DFT results

We ran r²SCAN on Ti5Ge4N3 [R-3m, #166] and found that its ΔEf is -1.11 eV atom⁻¹.

When Ir3Si4 [Pnma, #62] is calculated with r²SCAN, the ΔEf is -0.47 eV atom⁻¹.

We ran r2SCAN+rVV10 on HfGeS [P4/nmm, #129] and found that its ΔEf is -1.23 eV atom⁻¹.

When Y3Ni2RhSb3 [I-4m2, #119] is calculated with r²SCAN, the ΔEf is -1.00 eV atom⁻¹.

We ran r2SCAN+rVV10 on calcio-olivine (Ca2SiO4) and found that its ΔEf is -3.38 eV atom⁻¹. Measurements on it find a formation enthalpy of -3.432 eV/atom (γ, 298 K).

When Cr3Te4 [P-3m1, #164] is calculated with r2SCAN+rVV10, the ΔEf is -0.41 eV atom⁻¹.

We ran r²SCAN on Co3SeS4 [R3m] and found that its ΔEf is -0.39 eV atom⁻¹.

We ran r²SCAN on Sc3WRe5 [Imma] and found that its ΔEf is -0.31 eV atom⁻¹.

We ran HSEsol on Zn30PtTe24S5 [C2, #5] and found that its ΔEf is -0.58 eV atom⁻¹.

We ran r2SCAN+rVV10 on white tin (Sn) and found that its ΔEf is 0.07 eV atom⁻¹. In experiments on Sn (grey, Fd-3m), the formation enthalpy is -2.1 kJ/mol (relative to white Sn).

When RhAl2 [I4/mmm, #139] is calculated with r²SCAN, the ΔEf is -0.84 eV atom⁻¹.

When Ta12C7 [P31m, #157] is calculated with r²SCAN, the ΔEf is -0.63 eV atom⁻¹.